Computed values

ScIn4N5 (I-4m2) was studied in DD-PBE0, where its calculated smallest direct gap equals 1.116 eV.

orthorhombic Al3BP3As (Pmm2) (-0.5% biaxial strain in the (001) plane) was studied in hybrid DFT (HSE06), where its calculated smallest direct gap equals 1.502 eV.

tetragonal NaMgBiO4 (I-4) (at 20 GPa) was studied in M08-HX, where its calculated smallest direct gap equals 4.966 eV.

defect chalcopyrite CdGa2Te4 was studied in hybrid DFT (HSE06), where its calculated smallest direct gap equals 1.932 eV.

Within r2SCAN0, tetragonal LiIn3Sb2Te2 (P-4m2) is found to have a calculated smallest direct gap of 1.753 eV.

trigonal GaB2As3 (P3m1) was studied in TASK, where its calculated smallest direct gap equals 1.070 eV.

Within hybrid DFT (HSE06), trigonal MgCdHg4Te6 (P3m1) is found to have a calculated smallest direct gap of 0.413 eV.

Within TM, tetragonal Y2MoO6 (I-42m) is found to have a calculated smallest direct gap of 3.749 eV.

trigonal Cd2STe (P3m1) was studied in Hartree-Fock, where its calculated smallest direct gap equals 6.455 eV.

PtN2O2 (R-3m) (at 3 GPa) was studied in r2SCAN+rVV10, where its calculated smallest direct gap equals 2.671 eV.

Within hybrid DFT (HSE06), BiAlO3 (Cm) (on the lattice of BiGaO3) is found to have a calculated smallest direct gap of 4.181 eV.

RbAuO2 (Cmcm) was studied in WC, where its calculated smallest direct gap equals 1.922 eV.

Within DFT-PBEsol, orthorhombic Cd5Hg2S6Se (Imm2) is found to have a calculated smallest direct gap of 0.251 eV.

Within TPSS, rhombohedral NaSr2AgCl6 (R3) is found to have a calculated smallest direct gap of 3.768 eV.

When CdS (wurtzite, P63mc) is measured, the band gap is 2.5 eV (bulk). NaCl-type CdS was studied in GW (G0W0 from r2SCAN), where its calculated smallest direct gap equals 2.758 eV.

Within ωB97X, tetragonal HfZrGe2O8 (I-4m2) (+3% biaxial strain in the (100) plane, other dimensions held) is found to have a calculated smallest direct gap of 10.94 eV.